Simulation summary

Calculations on Cu_1 on Mo(100) with GGA-PBEsol yield a distance to the nearest Mo atom (at its lowest site) of 2.59 Å, a height above the clean surface's outermost atom (at its lowest site) of 1.18 Å, a Bader charge (at its lowest site) of -0.48 e and a magnitude of its Hirshfeld spin moment (at its lowest site) of 0.00 μB.